DFT results

* Si-O bond-breaking step in wet etching of borosilicate glass (cluster model SiF₃-OB(OH)₃⁻) by aqueous HF₂⁻, 3 extra explicit H2O, [etchant] = 1 M, associative pathway: ωB97M-V/SMD//B3LYP-D4 (remark: this method missed its lab check; continuum solvation is poor at so high a charge) G_rel of the 3rd intermediate (adduct, T = 25 °C, zero at isolated reactants) -11.4 kJ mol⁻¹, Gibbs free energy of the fourth transition state (Si-O bond cleavage) relative to the separated reactants at 25 °C 12.0 kJ mol⁻¹, free energy of the product complex with respect to the isolated reactants at 25 °C -34.3 kJ mol⁻¹
* gaseous Hf(NMe2)2: PBE0-D3(BJ) coordination bond length Hf-N, central atom to ligand 1.986 angstrom, central Hf atomic charge from intrinsic atomic orbitals 0.54 e, q_Bader(Hf), central atom 1.22 e
* ZnO, Na substitutional on Zn adjacent to a S substitutional on O (Na_Zn–S_O), charge +3, atom: O with 1 S at 1.63 Å, 2 Zn at 2.13 to 2.15 Å and 1 Na at 2.29 Å, 1.5 Å from the defect: HSE06 ΔSCF on r2SCAN geometries (remark: such values missed their lab check) O 1s BE shift vs. pristine crystal 2.85 eV
* the reaction CH3C(CH3)O* → CH3CCH3* + O* on Al-terminated Al3Ti(110): r2SCAN+rVV10//rev-vdW-DF2 (remark: the same calculation in rev-vdW-DF2 missed its lab check) reaction barrier measured from the adsorbed reactant 0.21 eV, Ea,app (from the gas-phase reactant) -1.01 eV
* baddeleyite-type HfO₂, N at an interstitial site (Nᵢ), overall spin moment 1 μB when the defect charge is +2, 0 μB when it is +1: DFT-HSE06 offset ΔQ of the potential energy curve minima for charge states +2 and +1 3.57 amu^½ Å, ΔR_max between charge states +2 and +1 0.43 angstrom
* one Fe atom on free-standing monolayer 1H-WS2 with O in place of one S of the upper face, where it lands from above, in a periodic sheet of 81 atoms: HSE06+rVV10 on r2SCAN+rVV10 geometries HOMO level, with the atom-side vacuum level as zero -4.32 eV, absolute LUMO level on the vacuum scale, atom side -3.83 eV
* the aqueous equilibrium [WO(OH)4(H2O)]⁻ ⇌ [WO(OH)5]²⁻ + H⁺: ωB97M-V/SMD//B3LYP-D4 with no outer waters and a literature proton hydration energy (remark: this method missed its lab check; the method's mean absolute error on like measurements is 4.1 log units) pKa (25 °C) 15.6, standard free energy of reaction (ΔG°_r, 25 °C) 89.1 kJ mol⁻¹
* Al₃Pd₂ (P3̄m1), Pd vacancy (V_Pd): DFT-r2SCAN relaxation volume V_rel calculated with a supercell of 135 lattice sites -4.9 Å³
* B4-type AlN with 8.33% of its cation sites occupied by B, columnar dopant ordering along the c axis, Al₄₄B₄N₄₈ periodic cell, no epitaxial constraint, relaxed lattice, free of domain walls: DFT-HSE06 (remark: not checked against measurements) e33 piezoelectric coefficient 1.53 C/m2, e31 piezoelectric coefficient -0.57 C/m2, e15 piezoelectric coefficient -0.26 C/m2, effective piezoelectric stress coefficient e31,f of a clamped film -1.03 C/m2
* otherwise H-covered Si(001)-2×1, reaction SiH3Cl(g) → SiH3* + Cl* (dissociative adsorption) at the two atoms of one dimer (bare Si and bare Si), 2.36 nm² cell: transition-state theory on rev-vdW-DF2//r2SCAN+rVV10 (remark: r2SCAN+rVV10 missed its lab check on barriers) log₁₀ of the rate of crossing the barrier from the gas, per free site, in s⁻¹, at p = 1 Torr and T = 400 °C 3.0, log₁₀ of the rate of crossing the barrier from the gas, per free site, in s⁻¹, at p = 1 Torr and T = 600 °C 2.8, log₁₀ of the rate of crossing the barrier from the gas, per free site, in s⁻¹, at p = 1 Torr and T = 800 °C 2.7, log₁₀ of the rate of crossing the barrier from the gas, per free site, in s⁻¹, at p = 1 Torr and T = 1000 °C 2.7, log10 k (s⁻¹) for barrier crossing from the adsorbed state, 400 °C 11.0, log10 k (s⁻¹) for barrier crossing from the adsorbed state, 600 °C 11.3
* atomic I adsorbed on Al-terminated RuAl(100): r2SCAN+rVV10//rev-vdW-DF2 (remark: the same calculation in rev-vdW-DF2 missed its lab check on binding energies) Gibbs adsorption energy within the harmonic approximation at 200 °C and 10 Pa -2.12 eV, Gibbs adsorption energy within the harmonic approximation at 300 °C and 10 Pa -1.92 eV, Gibbs adsorption energy within the harmonic approximation at 400 °C and 10 Pa -1.71 eV
* V_O near the a-HfO₂/a-In₃GaZn₂O₈ interface, 2.0 Å into the amorphous In3GaZn2O8 from interface 2, total charge 0, reaction: the O vacancy + H2 → 2 H on its cations: RPBE (remark: one path at one site in one model; not checked against measurements) relative energy of the final state (zero: separated neutral site and H₂ gas molecule) 1.29 eV